[WO2Cl(OH)(H2O)2] in water (octahedral coordination, spin singlet) was studied in B3LYP-D4/C-PCM with 12 explicit outer waters, where its W–Cl bond length (avg.) equals 2.442 angstrom, its average W=O bond length equals 1.735 angstrom, its W–O(H) bond length (avg.) equals 1.904 angstrom, its d_avg(W–OH₂) equals 2.290 angstrom, its number of solute–outer water hydrogen bonds with the solute as donor equals 5 and its no. of H-bonds accepted from outer H₂O equals 3.